Simulation summary

Fe$_4$Co$_2$Al$_3$Si$_3$ (space group Imm2) / HSE12s / calculated band gap 0.0 eV
ordered In$_{0.75}$Ga$_{0.25}$As$_{0.5}$Sb$_{0.5}$ (space group Cm) / r2SCAN+SOC / calculated band gap 0.0 eV
Ta$_2$NbRu$_3$Ni$_3$Cu$_3$ (space group P-1) / HSE12s / calculated band gap 0.0 eV
NaAlAsH (space group P6$_3$mc), at 6 gigapascals / PBE0 / calculated band gap 3.4 eV
SrAg$_2$S$_2$ (space group I4$_1$/amd), uniaxial strain ε = +1% along [110] / M08-SO / calculated band gap 4.8 eV
ordered Ga$_{0.75}$Al$_{0.25}$P$_{0.25}$Sb$_{0.75}$ (space group Cm), under biaxial strain of -1% in the (010) plane / HSE06 / calculated band gap 0.7 eV
CaMgTl$_2$BrCl$_5$ (space group P1), at 1 gigapascals / HSE06 / calculated band gap 4.6 eV
InAl$_7$As$_5$Bi$_3$ (space group R3m), constrained to the InAl$_7$As$_5$Sb$_3$ lattice / PBE0+SOC / calculated band gap 0.6 eV